| Formula | Case | Method | Remark | Result |
|---|---|---|---|---|
| MgCp2 adsorbed on amorphous Al2O3 with 7.2 F per nm² | adsorbed without dissociation, 0.90/nm² | r2SCAN+rVV10 | partly dissociated, with a bond stretched by over 18%; one small patch, and a learned potential made the glass; the surface is metastable, as it has a lower form; a bond of the surface opens | shortest interfacial C-Al bond, adsorbate C to substrate Al 2.03 Å; shortest interfacial Mg-F bond, adsorbate Mg to substrate F 1.97 Å; largest change in Mg-C bond length on adsorption 1.401 Å; largest Δd(C-C) on adsorption -0.034 Å |
| CH3 adsorbed on Al-terminated γ-TiAl(110) precovered with 15.3 Al per nm² | lateral cell area: 1.37 nm² | rev-vdW-DF2 | - | nearest-neighbour C_ads–Al_surf distance 1.98 Å; r(C–H) within the adsorbate 1.10 Å |
| vtms adsorbed on Al/Cu-terminated θ-CuAl2(101) | vtms: vinyltrimethylsilane, SiC5H12 | rev-vdW-DF2 | - | nearest-neighbour C_ads–Al_surf distance 2.04 Å; C–C bond length in the adsorbate 1.54 Å; r_max(C–Si), adsorbate-internal bonds 1.91 Å |